Simulation summary

dried a-SiO₂ slab with a free OH coverage of 1.4 nm⁻² and strained Si exposed at the surface, C atom (bonded to 3 H and N; one of 4 alike) of intact adsorbed Zr(NEtMe)4, coverage 0.69 per nm² by r²SCAN ΔSCF on r²SCAN+rVV10 geometries (remark: not checked against measurements; one small patch, and a learned potential made the glass; the surface is metastable, as it has a lower form; at best metastable, as a reacted form is lower) => C 1s core-level binding-energy shift relative to C bonded to 3 H and N in gaseous Zr(NEtMe)4, averaged over 4 such atoms 0.31 eV, initial-state part of the C 1s shift (relative to C bonded to 3 H and N in gaseous Zr(NEtMe)4, a mean over 4 such atoms) 0.98 eV, final-state (screening) part of the C 1s shift (relative to C bonded to 3 H and N in gaseous Zr(NEtMe)4, a mean over 4 such atoms) -0.67 eV